DFT (PBEsol) gives InCdGaF6 (P312) a bulk modulus of 34 GPa. PET-OMat-S (machine-learned potential) gives AgIrS2 (R-3m) a bulk modulus of 96 GPa. MACE-MPA-0 (machine-learned potential) predicts that Cs2Ag2TiSe4 (C222) has a bulk modulus of 19 GPa. PET-MAD-S 1.6 (machine-learned potential) predicts that Sc4NbTe4 (C2/m) has a bulk modulus of 53 GPa. PET-OMAD-S (machine-learned potential) predicts that Cs2Sb2SSe3 (P1) has a bulk modulus of 13 GPa. DFT (PBEsol) gives KIrTe2 (P-3m1) a bulk modulus of 50 GPa. SevenNet-l3i5 (machine-learned potential) gives Be5Ti (P6/mmm) a bulk modulus of 107 GPa. DFT (PBEsol) gives WRu3Ge4 (R3) a bulk modulus of 202 GPa. DFT (PBEsol) predicts that HfTiCoNi (Amm2) has a bulk modulus of 169 GPa. PET-OMAD-S (machine-learned potential) gives NiIn2 (Fm-3m) a bulk modulus of 86 GPa. SevenNet-l3i5 (machine-learned potential) gives NbNiSi (Imma) a bulk modulus of 229 GPa. DFT (PBEsol) predicts that LaWN3 (P2_1/m) has a bulk modulus of 100 GPa.